Formula & Space group & System & Functional & V/N [A^3/atom] \\
\hline
Cs4ZrSnI12 & R-3m, rhombohedral & - & MACE-MPA-0 (machine-learned potential) & 48.7 \\
Mo3CrN4 & P-3m1, trigonal & under uniaxial strain of +0.8% in the [1-100] direction & GGA-PBEsol & 9.4 \\